Simulation summary

Cs2HfW3O12 (space group C2); r²SCAN; 2p orbital population per O atom (occupied states) 4.9; centroid of the occupied O 2p PDOS (E_VBM = 0) -2.17 eV
HfZrCS (space group P63mc); r²SCAN; L* value 73; CIELAB a* 2; color parameter b* 7; metric chroma C*ab 7
Hf3Ni2PdAl3 (space group P-62m); r²SCAN; Hf 5d projected DOS at the Fermi level (states/eV per Hf atom) 0.53; Ni 3d projected DOS at the Fermi level (states/eV per Ni atom) 0.33; Pd 4d projected DOS at the Fermi level (states/eV per Pd atom) 0.080; Al 3p projected DOS at the Fermi level (states/eV per Al atom) 0.17
SrYON (space group Pbcm); HSE06; calculated band gap 2.3 eV
Co2(AsO4)(OH) (space group Pnnm); r2SCAN+U; Bader partial charge averaged over Co sites 1.45 e; Bader partial charge averaged over H sites 0.58 e; Bader partial charge averaged over As sites 2.83 e; Bader partial charge averaged over O sites -1.26 e
Ba2Ca2As2O (space group I4/mmm); r2SCAN with spin–orbit coupling; SOC-induced valence-band spin splitting 0.00 meV; valence-band spin-splitting strength αv 0.00 eV Å; magnitude of the conduction-band spin splitting 0.00 meV; spin-splitting strength α in the conduction band 0.00 eV Å
CrCm6Si2S14 (space group P3); r²SCAN; energy above the hull (EAH) 0.0 meV/atom; cohesive energy of the solid 5.14 eV atom⁻¹; density 6.80 g cm⁻³; total moment μ_tot 0.00 μB per formula unit; SOC-corrected formation energy -1.776 eV atom⁻¹
Ba2Pd4AgIn3 (space group P-4m2); r²SCAN; reflectivity for light of wavelength 450 nm 42 %; reflectivity for light of wavelength 550 nm 57 %; reflectivity for light of wavelength 633 nm 65 %; reflectivity for light of wavelength 650 nm 64 %